Calculated properties

Compound, Symmetry, Case, Theory, Remark, Result
SrZn2O3, "Immm, no. 71", Li_Sr center, r2SCAN with HSE06 band edges, further charges may be stable, no. of unpaired electrons for defect charge 0 1; no. of unpaired electrons for defect charge -1 0.00
ordered Cd0.875Zn0.125Te, "F-43m, no. 216", Te_Zn center, r2SCAN+rVV10 with HSE06 band edges, -, no. of unpaired electrons for defect charge +2 0.00; no. of unpaired electrons for defect charge +1 1; no. of unpaired electrons for defect charge 0 0.00; no. of unpaired electrons for defect charge -1 1; no. of unpaired electrons for defect charge -2 0.00
ScOCl, Pmmn, O vacancy, r2SCAN+rVV10 with HSE06 band edges, -, no. of unpaired electrons for defect charge +2 0.00; no. of unpaired electrons for defect charge +1 1; no. of unpaired electrons for defect charge 0 0.00; no. of unpaired electrons for defect charge -1 1; no. of unpaired electrons for defect charge -2 2
stannite copper cadmium tin sulphide, -, Sb_Sn center, r2SCAN with HSE06 band edges, -, no. of unpaired electrons for defect charge +1 0.00; no. of unpaired electrons for defect charge 0 1
Tb3WO6(BO3), "P63, no. 173", V_W center, r2SCAN with HSE06 band edges, further charges may be stable, no. of unpaired electrons for defect charge -6 0.00
ordered SrSe0.2S0.8, "C2/m, no. 12", S_Se center, r2SCAN+rVV10 with HSE06 band edges, -, no. of unpaired electrons for defect charge +1 1; no. of unpaired electrons for defect charge 0 0.00
RbBaScSi3O9, "P21/c, no. 14", "V_O center, site 4e at 0.1 0.71 0.0", r2SCAN with HSE06 band edges, further charges may be stable, no. of unpaired electrons for defect charge +2 0.00; no. of unpaired electrons for defect charge +1 1; no. of unpaired electrons for defect charge 0 0.00
BaIn2O4, "P21/m, no. 11", "Mg_In center, site 2e at 0.84 0.25 0.89", r2SCAN with HSE06 band edges, further charges may be stable, no. of unpaired electrons for defect charge 0 1; no. of unpaired electrons for defect charge -1 0.00
lithium niobate-type zinc metagermanate, -, Zn_Ge center, r2SCAN with HSE06 band edges, further charges may be stable, no. of unpaired electrons for defect charge -1 1; no. of unpaired electrons for defect charge -2 0.00
SrZr4(AsO4)6, "R-3, no. 148", Si_As center, r2SCAN with HSE06 band edges, further charges may be stable, no. of unpaired electrons for defect charge 0 1; no. of unpaired electrons for defect charge -1 0.00
BeAl2SiN4, "I-42m, no. 121", B_Si center, r2SCAN with HSE06 band edges, -, no. of unpaired electrons for defect charge +2 1; no. of unpaired electrons for defect charge 0 1; no. of unpaired electrons for defect charge -1 0.00
RuAsSe, "P21, no. 4", "V_Ru center, site 2a at 0.22 0.5 0.96", r2SCAN with HSE06 band edges, further charges may be stable, no. of unpaired electrons for defect charge 0 0.00; no. of unpaired electrons for defect charge -1 1; no. of unpaired electrons for defect charge -2 0.00